Computed values

Within PBEsol on r²SCAN geometries, Ti interstitial in a-Ta50Si20N30 (relaxation started from the biggest holes in the network, averaged over sites) (remark: not checked against measurements; a learned potential made the glass) is found to have a formation energy with μ_Ti = E(bulk Ti) of -1.21 eV.
Within PBEsol on rescaled r²SCAN geometries, interstitial C in V in Im-3m (most stable site, C next to 6 V, C taken from diamond) (remark: the same calculation in r2SCAN missed its lab check on heats of solution; run without spin, though r2SCAN would give the crystal moments) is found to have a solution energy E_sol excluding zero-point energy of -1.04 eV.
Within r²SCAN on r²SCAN+rVV10 geometries, one HCl molecule in a-SiCN:H with 21 at.% H (modeled as Si46N32C26H28) (lowest-energy site in one cell, centered 2.68 Å from the nearest atom of the pristine glass, shortest contact H–N 1.68 Å) (remark: not checked against measurements; the glass is a bond-switching model; for the intact gas, which may also react with the glass) is found to have an E(host + dissolved gas) − E(host) − E(free gas) of -0.29 eV.
Within r2SCAN, In interstitial in a-Si4O5N2 (q = +1, midgap Fermi level, mean over the most stable site in each supercell) (remark: not checked against measurements; a learned potential made the glass) is found to have a formation energy with μ_In = E(bulk In) of 0.61 eV and a solution energy referenced to the isolated In atom of -1.79 eV.
A nickel interstitial in WN in Pm-3m was studied in PBEsol on r²SCAN geometries (remark: not checked against measurements), where its heat of solution of Ni from bulk nickel equals 1.64 eV.
Within PBEsol on rescaled r²SCAN geometries, a chlorine interstitial in RuSi in Pm-3m (most favorable position, Cl surrounded by 2 Si and 4 Ru atoms, with respect to Cl in gaseous Cl2) (remark: not checked against measurements; the small cell strains the interstitial, raising its energy) is found to have a solution energy E_sol excluding zero-point energy of 8.45 eV and a solution energy with zero-point vibrational energy (ZPVE) evaluated at the r2SCAN level of 8.49 eV.
Interstitial H in W2C in P-31m (most stable site, H taken from H2 gas) was studied in r²SCAN+rVV10 on rescaled r²SCAN geometries (remark: not checked against measurements), where its solution energy E_sol excluding zero-point energy equals 0.56 eV and its solution energy with zero-point vibrational energy (ZPVE) evaluated at the r2SCAN level equals 0.53 eV.
H bound to the Al vacancy in Ta2AlC in P63/mmc (H coordination: 3 Ta, incl. E_f(V_Al) vs. elemental Al, H source: H2 gas) was studied in RPBE on rescaled r²SCAN geometries (remark: not checked against measurements), where its solution energy E_sol excluding zero-point energy equals 2.06 eV and its solution energy with zero-point vibrational energy (ZPVE) evaluated at the r2SCAN level equals 2.13 eV.
Within PBEsol on rescaled r²SCAN geometries, S bound to the Al vacancy in Al3Sc in Pm-3m (S with 8 Al and 4 Sc neighbors, incl. Al vacancy formation, μ_S from H2S with H2 as product, μ_Al from pure Al) (remark: not checked against measurements) is found to have a solution energy E_sol excluding zero-point energy of 0.66 eV and a solution energy with zero-point vibrational energy (ZPVE) evaluated at the r2SCAN level of 0.56 eV.
Within PBEsol on rescaled r²SCAN geometries, O trapped at a vacancy of Ti in TiAl in P4/mmm (O next to 2 Al and 3 Ti, including the vacancy's formation, O taken from O2 gas, removed Ti referred to the pure element) (remark: not checked against measurements; run without spin, though r2SCAN would give the crystal moments) is found to have a solution energy E_sol excluding zero-point energy of -2.19 eV and a solution energy with zero-point vibrational energy (ZPVE) evaluated at the r2SCAN level of -2.17 eV.
Within PBEsol on r²SCAN geometries, an extra K atom in amorphous Si4O5N2 (charge +1, Fermi level at mid-gap, mean over cells' lowest sites) (remark: not checked against measurements; a learned potential made the glass) is found to have a formation energy with μ_K = E(bulk K) of -1.96 eV and a solution energy referenced to the isolated K atom of -2.89 eV.
an extra Bi atom in fluorosilicate glass (SiOF) with 7% F (charge +1, Fermi level at mid-gap, mean over cells' lowest sites) was studied in HSE06 on r²SCAN geometries (remark: not checked against measurements; the glass is a bond-switching model), where its solution energy referenced to the isolated Bi atom equals 0.28 eV.
Within rev-vdW-DF2 on r²SCAN+rVV10 geometries, one CO molecule in bond-switch-generated a-SiO2 of normal density (at the minimum-energy site of one simulation cell, centre 3.03 Å from the closest atom of the guest-free glass, closest contact O···O = 2.96 Å) (remark: not checked against measurements; the glass is a bond-switching model) is found to have an E(host + dissolved gas) − E(host) − E(free gas) of -0.25 eV.
Within r2SCAN, interstitial O in Pd2Si in P-62m (most stable site, O next to 2 Si, host Si displaced off the lattice sites, O taken from H2O with release of H2) (remark: not checked against measurements) is found to have a solution energy E_sol excluding zero-point energy of 1.91 eV and a heat of solution with zero-point correction of 1.67 eV.
Within RPBE on r²SCAN geometries, a gold atom occupying a silicon lattice site in NiSi in Pnma (remark: not checked against measurements) is found to have a defect formation energy of dissolved Au, chemical potentials fixed by bulk Au and bulk Si of 1.42 eV.
One Xe atom in low-k organosilicate glass (SiCOH) with a 2:3 CH3:Si ratio (Si27C18O45H54 supercell) (lowest-energy site in one cell, centered 2.69 Å from the nearest atom of the pristine glass, shortest contact Xe–H 2.98 Å) was studied in r²SCAN+rVV10 (remark: not checked against measurements; the glass is a bond-switching model), where its E(host + dissolved gas) − E(host) − E(free gas) equals -0.21 eV and its ZPE term in the dissolution energy equals 0.01 eV.